Computed values

Calculations on K$_4$InI$_3$Br$_2$ (space group C2/m, monoclinic) with PBEsol yield a lowest zone-center optical phonon frequency (negative if imaginary) of 21.07 cm⁻¹, a one-third of the trace of the high-frequency dielectric tensor of 3.553 and a polarization-averaged long-wavelength refractive index of 1.885.
Calculations on HfSnS$_4$ (hafnium tin sulfide) (space group P-3m1, trigonal) (superlattice period 1 + 1) with rVV10 (remark: doubtful: two programs disagree under rVV10) yield a lattice thermal conductivity in the c direction at 300 K of 1.480 W/(m K).
With r2SCAN, we obtain for ordered Cd$_{0.6}$Mg$_{0.4}$S$_{0.8}$Se$_{0.2}$ (space group R3m, rhombohedral) an E$_{form}$ of -1.14 eV per atom.
With r2SCAN, we obtain for Ba$_2$PtO$_4$ (barium platinum oxide) (space group Pbam, orthorhombic) a V/N of 16.2 Å³/atom.